Within rev-vdW-DF2, the Ti(0001) slab with a single Cu-for-Ti substitution at 2.2 Å depth (remark: magnetic, but relaxed without spin) is found to have a Δz of Cu from the topmost clean-surface atoms (positive outward) of -2.33 Å, an off-center displacement of Cu of 0.16 Å, a nearest-neighbor Cu–Ti distance of 2.70 Å, a net Bader charge of Cu of -1.25 e and a maximum host-atom displacement Δr$_{max}$ of 0.18 Å.

Cu in place of one N atom 2.1 Å below the TiN(100) surface was studied in rev-vdW-DF2, where its Δz of Cu from the topmost clean-surface atoms (positive outward) equals -1.95 Å, its off-center displacement of Cu equals 0.19 Å, its nearest-neighbor Cu–Ti distance equals 2.25 Å, its net Bader charge of Cu equals -1.03 e and its maximum host-atom displacement Δr$_{max}$ equals 0.46 Å.

Cu substituting for one Ti atom at a depth of 3.8 Å in Si/Ti-terminated Ti$_{5}$Si$_{3}$(0001) was studied in rev-vdW-DF2, where its Δz of Cu from the topmost clean-surface atoms (positive outward) equals -3.79 Å, its off-center displacement of Cu equals 0.06 Å, its nearest-neighbor Cu–Si distance equals 2.54 Å, its nearest-neighbor Cu–Ti distance equals 2.60 Å, its net Bader charge of Cu equals -0.27 e and its maximum host-atom displacement Δr$_{max}$ equals 0.06 Å.

Within rev-vdW-DF2, Cu substituting for one Ti atom at a depth of 0.8 Å in Si/Ti-terminated TiSi(210) (axes b < c < a) is found to have a Δz of Cu from the topmost clean-surface atoms (positive outward) of -0.89 Å, an off-center displacement of Cu of 0.11 Å, a nearest-neighbor Cu–Si distance of 2.44 Å, a net Bader charge of Cu of -0.04 e and a maximum host-atom displacement Δr$_{max}$ of 0.07 Å.